Within vdW-DF2, an ultrathin sheet of ordered Sn0.5Ge0.5Te (bilayer, parallel stacking, Sn over Te) (remark: doubtful) is found to have an ionization energy of 4.79 eV.

A sheet of PbAt2 was studied in PBEsol+SOC, where its ionization energy equals 5.27 eV.

An ultrathin sheet of SnAt2 (180°-twisted bilayer, At-on-Sn stacking) was studied in r²SCAN, where its ionization energy equals 5.46 eV.

Within r²SCAN, an ultrathin sheet of silicon monophosphide (SiP) (bilayer, parallel stacking, P over P) is found to have an ionization energy of 5.92 eV.